Relaxed structures from a DFT study of the etch step *Al + *NH + HF(g) + H2O(g) → *Al-F + *NH-H + H2O(g) (HF splitting its H-F bond over Al and NH, with H2O as the proton's relay) on AlN(10-10), with one OH on each top Al and one H on each top N

They can include metastable forms, forms that only their symmetry keeps from distorting, and reference structures, such as a clean host or a free molecule. Many lattices were held, and may come from another functional. Learned potentials proposed many of the starting structures, and made any amorphous part.

A slab (48 Al, 1 F, 27 H, 48 N and 13 O atoms), relaxed in r2SCAN+rVV10 with the first 66 atoms held:
137
Lattice="10.556 0 0 -4.6852 8.7729 0 0 0 27.5" pbc="T T F"
H 3.759 1.331 6
H 6.495 2.793 6.001
H -1.322 4.256 6
H 1.415 5.717 6.001
H 4.154 7.18 6
H -3.665 8.642 6.001
O 1.744 0.235 6.521
O 4.482 1.697 6.521
O 7.219 3.159 6.521
O -0.599 4.622 6.521
O 2.139 6.083 6.521
O 4.877 7.546 6.521
H 8.129 1.276 7.295
H 0.311 2.738 7.295
H 3.049 4.2 7.295
H 5.787 5.662 7.295
H -2.032 7.125 7.295
H 0.706 8.587 7.295
Al 1.382 0.71 8.15
N 8.305 0.917 8.241
Al 4.12 2.172 8.15
N 0.487 2.38 8.241
Al 6.857 3.634 8.15
N 3.225 3.842 8.241
Al -0.961 5.096 8.15
N 5.963 5.304 8.241
Al 1.777 6.558 8.15
N -1.856 6.766 8.241
Al 4.515 8.021 8.15
N 0.882 8.228 8.241
Al 6.636 0.75 9.088
N 3.014 0.944 9.072
Al -1.182 2.212 9.088
N 5.751 2.406 9.072
Al 1.556 3.675 9.088
N 8.489 3.868 9.072
Al 4.293 5.137 9.088
N 0.671 5.33 9.072
Al -3.525 6.599 9.088
N 3.409 6.792 9.072
Al -0.787 8.061 9.088
N -4.409 8.254 9.072
Al 0 -0.001 10.861
N 6.924 0.212 10.868
Al 2.738 1.462 10.861
N -0.894 1.675 10.868
Al 5.475 2.924 10.861
N 1.844 3.137 10.868
Al -2.343 4.386 10.861
N 4.582 4.599 10.868
Al 0.395 5.848 10.861
N -3.237 6.061 10.868
Al 3.133 7.31 10.861
N -0.499 7.523 10.868
Al 5.278 0.001 11.768
N 1.645 0.212 11.762
Al 8.015 1.463 11.768
N 4.383 1.675 11.762
Al 0.197 2.925 11.768
N 7.121 3.137 11.762
Al 2.935 4.387 11.768
N -0.697 4.599 11.762
Al 5.673 5.849 11.768
N 2.041 6.061 11.762
Al -2.145 7.311 11.768
N 4.778 7.523 11.762
Al 4.108 2.195 13.549
N 3.214 3.868 13.549
Al 1.764 6.581 13.549
N 0.871 8.253 13.549
Al 1.366 0.729 13.552
N 8.298 0.946 13.558
N 0.47 2.403 13.558
Al 6.846 3.656 13.553
Al -0.976 5.116 13.553
N 5.956 5.332 13.561
N -1.873 6.789 13.56
Al 4.503 8.042 13.552
Al 6.646 0.732 14.447
N 3.017 0.94 14.441
N 5.754 2.406 14.448
Al 1.568 3.657 14.443
Al 4.305 5.118 14.448
N 0.671 5.329 14.447
N 3.411 6.79 14.443
Al -0.774 8.041 14.443
Al 9.383 2.192 14.472
N -2.067 3.87 14.463
Al 7.043 6.575 14.475
N -4.407 8.251 14.461
Al 10.538 0.019 16.24
N 6.919 0.203 16.219
Al 2.732 1.487 16.215
Al 5.468 2.949 16.229
N 1.853 3.139 16.216
Al -2.349 4.397 16.249
N 4.582 4.601 16.224
Al 0.388 5.866 16.227
Al 3.124 7.329 16.223
N -0.496 7.523 16.224
N 9.658 1.674 16.273
N -3.231 6.062 16.291
N 1.66 0.198 17.07
N 4.401 1.647 17.065
N 7.135 3.107 17.08
Al 2.95 4.362 17.143
N -0.671 4.568 17.077
N 2.059 6.032 17.068
Al -2.121 7.321 17.141
N 4.787 7.499 17.079
Al 0.609 8.753 17.142
Al 8.002 1.419 17.184
Al 0.234 2.901 17.155
Al 5.66 5.821 17.186
H 1.483 0.547 18.022
H 4.2 1.99 18.013
H 6.954 3.428 18.039
H 1.869 6.366 18.021
H 4.572 7.841 18.028
H -0.843 4.818 18.056
O 8.036 0.766 18.774
O 0.616 2.448 18.791
O 3.13 3.778 18.768
O 5.685 5.24 18.806
O -1.738 6.979 18.833
O 0.723 8.15 18.774
H 1.435 2.844 19.137
H -0.884 7.365 19.135
H 3.852 4.18 19.273
H 1.45 8.527 19.29
H 6.453 5.226 19.391
H -2.029 5.873 19.408
H 8.377 1.293 19.538
F -2.306 4.89 19.723
H -0.589 2.407 20.099
O 9.144 2.35 20.63
H 8.787 3.248 20.592

A slab (48 Al, 1 F, 27 H, 48 N and 13 O atoms), relaxed in r2SCAN+rVV10 with the first 66 atoms held:
137
Lattice="10.556 0 0 -4.6852 8.7729 0 0 0 27.5" pbc="T T F"
H 3.759 1.331 6
H 6.495 2.793 6.001
H -1.322 4.256 6
H 1.415 5.717 6.001
H 4.154 7.18 6
H -3.665 8.642 6.001
O 1.744 0.235 6.521
O 4.482 1.697 6.521
O 7.219 3.159 6.521
O -0.599 4.622 6.521
O 2.139 6.083 6.521
O 4.877 7.546 6.521
H 8.129 1.276 7.295
H 0.311 2.738 7.295
H 3.049 4.2 7.295
H 5.787 5.662 7.295
H -2.032 7.125 7.295
H 0.706 8.587 7.295
Al 1.382 0.71 8.15
N 8.305 0.917 8.241
Al 4.12 2.172 8.15
N 0.487 2.38 8.241
Al 6.857 3.634 8.15
N 3.225 3.842 8.241
Al -0.961 5.096 8.15
N 5.963 5.304 8.241
Al 1.777 6.558 8.15
N -1.856 6.766 8.241
Al 4.515 8.021 8.15
N 0.882 8.228 8.241
Al 6.636 0.75 9.088
N 3.014 0.944 9.072
Al -1.182 2.212 9.088
N 5.751 2.406 9.072
Al 1.556 3.675 9.088
N 8.489 3.868 9.072
Al 4.293 5.137 9.088
N 0.671 5.33 9.072
Al -3.525 6.599 9.088
N 3.409 6.792 9.072
Al -0.787 8.061 9.088
N -4.409 8.254 9.072
Al 0 -0.001 10.861
N 6.924 0.212 10.868
Al 2.738 1.462 10.861
N -0.894 1.675 10.868
Al 5.475 2.924 10.861
N 1.844 3.137 10.868
Al -2.343 4.386 10.861
N 4.582 4.599 10.868
Al 0.395 5.848 10.861
N -3.237 6.061 10.868
Al 3.133 7.31 10.861
N -0.499 7.523 10.868
Al 5.278 0.001 11.768
N 1.645 0.212 11.762
Al 8.015 1.463 11.768
N 4.383 1.675 11.762
Al 0.197 2.925 11.768
N 7.121 3.137 11.762
Al 2.935 4.387 11.768
N -0.697 4.599 11.762
Al 5.673 5.849 11.768
N 2.041 6.061 11.762
Al -2.145 7.311 11.768
N 4.778 7.523 11.762
Al 4.107 2.194 13.549
N 3.214 3.867 13.55
Al 1.765 6.581 13.549
N 0.871 8.253 13.549
Al 1.365 0.731 13.553
N 8.298 0.946 13.559
N 0.469 2.403 13.559
Al 6.846 3.656 13.553
Al -0.977 5.117 13.552
N 5.956 5.333 13.559
N -1.873 6.79 13.559
Al 4.503 8.043 13.553
Al 6.647 0.731 14.447
N 3.015 0.941 14.444
N 5.754 2.404 14.444
Al 1.568 3.656 14.445
Al 4.305 5.118 14.448
N 0.672 5.328 14.443
N 3.412 6.79 14.445
Al -0.775 8.042 14.443
Al -1.172 2.192 14.475
N -2.066 3.869 14.461
Al -3.515 6.58 14.472
N -4.409 8.256 14.464
Al 10.54 0.021 16.248
N 6.922 0.206 16.22
Al 2.73 1.484 16.221
Al 5.467 2.944 16.223
N 1.849 3.138 16.222
Al 8.199 4.405 16.243
N 4.583 4.597 16.224
Al 0.389 5.868 16.219
Al 3.125 7.33 16.225
N -0.495 7.523 16.221
N 9.658 1.679 16.281
N -3.237 6.067 16.278
N 1.661 0.193 17.083
N 4.402 1.644 17.064
N 7.131 3.113 17.082
Al 2.952 4.362 17.145
N -0.681 4.579 17.077
N 2.058 6.03 17.065
Al -2.117 7.307 17.149
N 4.788 7.499 17.089
Al 0.609 8.75 17.142
Al 7.998 1.428 17.184
Al 0.228 2.915 17.164
Al 5.661 5.818 17.183
H 1.487 0.537 18.036
H 4.205 1.988 18.013
H 6.915 3.458 18.027
H -0.846 4.914 18.033
H 1.862 6.37 18.016
H 4.571 7.845 18.035
O 8.035 0.771 18.775
O 0.604 2.495 18.811
O 3.133 3.773 18.769
O 5.752 5.166 18.777
O -1.72 6.885 18.809
O 0.749 8.142 18.767
H 1.446 2.863 19.136
H -0.878 7.282 19.118
H 3.873 4.157 19.261
H 1.483 8.521 19.272
H 8.345 1.301 19.538
H 6.147 5.65 19.524
H -2.691 6.781 19.882
H -0.569 2.505 20.085
F -3.433 6.674 20.531
O 9.174 2.375 20.625
H -1.586 3.216 21.042

A slab (48 Al, 1 F, 27 H, 48 N and 13 O atoms), relaxed in r2SCAN+rVV10 with the first 66 atoms held:
137
Lattice="10.556 0 0 -4.6852 8.7729 0 0 0 27.5" pbc="T T F"
H 3.759 1.331 6
H 6.495 2.793 6.001
H -1.322 4.256 6
H 1.415 5.717 6.001
H 4.154 7.18 6
H -3.665 8.642 6.001
O 1.744 0.235 6.521
O 4.482 1.697 6.521
O 7.219 3.159 6.521
O -0.599 4.622 6.521
O 2.139 6.083 6.521
O 4.877 7.546 6.521
H 8.129 1.276 7.295
H 0.311 2.738 7.295
H 3.049 4.2 7.295
H 5.787 5.662 7.295
H -2.032 7.125 7.295
H 0.706 8.587 7.295
Al 1.382 0.71 8.15
N 8.305 0.917 8.241
Al 4.12 2.172 8.15
N 0.487 2.38 8.241
Al 6.857 3.634 8.15
N 3.225 3.842 8.241
Al -0.961 5.096 8.15
N 5.963 5.304 8.241
Al 1.777 6.558 8.15
N -1.856 6.766 8.241
Al 4.515 8.021 8.15
N 0.882 8.228 8.241
Al 6.636 0.75 9.088
N 3.014 0.944 9.072
Al -1.182 2.212 9.088
N 5.751 2.406 9.072
Al 1.556 3.675 9.088
N 8.489 3.868 9.072
Al 4.293 5.137 9.088
N 0.671 5.33 9.072
Al -3.525 6.599 9.088
N 3.409 6.792 9.072
Al -0.787 8.061 9.088
N -4.409 8.254 9.072
Al 0 -0.001 10.861
N 6.924 0.212 10.868
Al 2.738 1.462 10.861
N -0.894 1.675 10.868
Al 5.475 2.924 10.861
N 1.844 3.137 10.868
Al -2.343 4.386 10.861
N 4.582 4.599 10.868
Al 0.395 5.848 10.861
N -3.237 6.061 10.868
Al 3.133 7.31 10.861
N -0.499 7.523 10.868
Al 5.278 0.001 11.768
N 1.645 0.212 11.762
Al 8.015 1.463 11.768
N 4.383 1.675 11.762
Al 0.197 2.925 11.768
N 7.121 3.137 11.762
Al 2.935 4.387 11.768
N -0.697 4.599 11.762
Al 5.673 5.849 11.768
N 2.041 6.061 11.762
Al -2.145 7.311 11.768
N 4.778 7.523 11.762
Al 6.842 3.656 13.548
Al -0.976 5.117 13.549
Al 1.767 6.583 13.544
N 0.869 8.255 13.55
Al 1.366 0.731 13.554
N 8.299 0.945 13.559
Al 4.105 2.194 13.552
N 0.472 2.404 13.558
N 3.214 3.866 13.552
N 5.955 5.334 13.561
N -1.874 6.79 13.561
Al 4.506 8.043 13.555
Al 6.646 0.732 14.446
N 5.751 2.406 14.447
N 8.486 3.865 14.446
N 0.678 5.328 14.431
N 3.412 6.791 14.443
Al -0.779 8.045 14.447
N 3.011 0.943 14.452
Al -1.169 2.192 14.469
Al 1.57 3.653 14.45
Al 4.305 5.118 14.451
Al -3.515 6.581 14.477
N -4.407 8.258 14.469
N 6.925 0.206 16.22
Al 2.731 1.474 16.236
Al 5.463 2.95 16.227
N 1.847 3.128 16.235
Al 8.187 4.406 16.218
N 4.578 4.601 16.23
Al 0.388 5.883 16.196
Al 3.123 7.328 16.222
N -0.498 7.534 16.223
Al -0.007 0.017 16.256
N -0.884 1.678 16.276
N 7.312 6.065 16.284
N -0.691 4.591 17.009
N 1.669 0.18 17.118
N 4.404 1.649 17.073
N 7.134 3.111 17.066
N 2.051 6.031 17.061
N 4.779 7.507 17.083
Al 0.611 8.754 17.143
Al 8.009 1.431 17.158
Al 0.213 2.94 17.158
Al 2.946 4.363 17.152
Al 5.659 5.827 17.196
Al -2.108 7.275 17.19
H 4.215 1.991 18.024
H -0.857 4.958 17.95
H 1.849 6.376 18.009
H 4.594 7.816 18.046
H 1.493 0.501 18.077
H 6.998 3.36 18.057
O 8.086 0.835 18.782
O 3.109 3.773 18.78
O -1.656 6.762 18.806
O 0.774 8.164 18.771
O 0.465 2.724 18.873
O 5.642 5.428 18.86
H -0.889 7.272 19.13
H 1.36 2.961 19.174
H 3.789 4.214 19.307
H 1.499 8.557 19.276
H 6.228 4.88 19.394
H 8.121 1.456 19.516
H -0.516 3.87 19.799
H -1.282 5.307 19.816
F 7.254 3.417 19.966
H 8.19 3.858 20.152
O -1.186 4.434 20.267

A slab (48 Al, 1 F, 25 H, 48 N and 12 O atoms), relaxed in r2SCAN+rVV10 with the first 66 atoms held:
134
Lattice="10.556 0 0 -4.6852 8.7729 0 0 0 27.5" pbc="T T F"
H 3.759 1.331 6
H 6.495 2.793 6.001
H -1.322 4.256 6
H 1.415 5.717 6.001
H 4.154 7.18 6
H -3.665 8.642 6.001
O 1.744 0.235 6.521
O 4.482 1.697 6.521
O 7.219 3.159 6.521
O -0.599 4.622 6.521
O 2.139 6.083 6.521
O 4.877 7.546 6.521
H 8.129 1.276 7.295
H 0.311 2.738 7.295
H 3.048 4.2 7.295
H 5.787 5.662 7.295
H -2.032 7.125 7.295
H 0.706 8.587 7.295
Al 1.382 0.71 8.15
N 8.305 0.917 8.241
Al 4.12 2.172 8.15
N 0.487 2.38 8.241
Al 6.857 3.634 8.15
N 3.225 3.842 8.241
Al -0.961 5.096 8.15
N 5.963 5.304 8.241
Al 1.777 6.558 8.15
N -1.856 6.766 8.241
Al 4.515 8.02 8.15
N 0.882 8.228 8.241
Al 6.636 0.75 9.088
N 3.014 0.944 9.072
Al -1.182 2.212 9.088
N 5.751 2.406 9.072
Al 1.556 3.675 9.088
N 8.489 3.868 9.072
Al 4.293 5.137 9.088
N 0.671 5.33 9.072
Al -3.525 6.599 9.088
N 3.409 6.792 9.072
Al -0.787 8.061 9.088
N -4.409 8.254 9.072
N 6.924 0.212 10.868
Al 2.738 1.462 10.861
N -0.894 1.675 10.868
Al 5.475 2.924 10.861
N 1.844 3.137 10.868
Al -2.343 4.386 10.861
N 4.582 4.599 10.868
Al 0.395 5.848 10.861
N -3.237 6.061 10.868
Al 3.133 7.31 10.861
N -0.499 7.523 10.868
Al -4.685 8.772 10.861
Al 5.278 0 11.768
N 1.645 0.212 11.762
Al 8.015 1.463 11.768
N 4.383 1.674 11.762
Al 0.197 2.925 11.768
N 7.121 3.137 11.762
Al 2.935 4.387 11.768
N -0.697 4.599 11.762
Al 5.673 5.849 11.768
N 2.041 6.061 11.762
Al -2.145 7.311 11.768
N 4.778 7.523 11.762
Al 4.501 8.043 13.549
Al 1.369 0.731 13.552
N 8.294 0.945 13.553
Al 4.105 2.192 13.552
N 0.477 2.406 13.554
Al 6.844 3.656 13.551
N 3.211 3.866 13.555
Al -0.974 5.119 13.551
N 5.949 5.329 13.553
Al 1.763 6.58 13.552
N -1.866 6.793 13.56
N 0.868 8.253 13.56
N 5.752 2.406 14.448
N -2.064 3.867 14.45
Al 7.038 6.58 14.448
N 3.411 6.79 14.445
N 6.146 8.255 14.45
Al 6.649 0.735 14.45
N 3.016 0.94 14.452
Al -1.169 2.194 14.452
Al 1.566 3.654 14.457
Al 4.303 5.116 14.452
N 0.67 5.331 14.455
Al -0.774 8.041 14.466
Al -0.013 0.024 16.231
N 6.933 0.216 16.229
Al 2.729 1.48 16.233
N -0.892 1.68 16.237
Al 5.461 2.944 16.229
N 1.842 3.135 16.241
Al 8.202 4.405 16.228
N 4.579 4.599 16.236
Al 0.389 5.863 16.237
N 7.314 6.058 16.23
Al 3.124 7.331 16.222
N -0.496 7.519 16.272
N 1.657 0.179 17.07
N 4.399 1.651 17.068
N 7.135 3.111 17.072
N -0.685 4.575 17.084
N 2.058 6.04 17.072
Al -2.15 7.291 17.14
N 4.793 7.497 17.072
Al 8.03 1.444 17.152
Al 0.213 2.897 17.168
Al 2.945 4.365 17.163
Al 5.678 5.824 17.156
Al 0.62 8.765 17.163
H 1.528 0.528 18.029
H 4.172 1.961 18.023
H 6.931 3.45 18.021
H -0.856 4.882 18.048
H 1.875 6.375 18.026
H 4.59 7.842 18.018
F -2.04 6.695 18.721
O 8.24 0.879 18.782
O 0.379 2.328 18.794
O 3.103 3.81 18.788
O 5.844 5.238 18.781
O 0.96 8.306 18.807
H 1.771 8.683 19.184
H 8.964 1.272 19.287
H 1.146 2.621 19.302
H 3.814 4.161 19.335
H 6.505 5.633 19.356
H 4.145 0.132 19.638
O 3.251 0.514 19.769
H -1.933 8.543 20.122
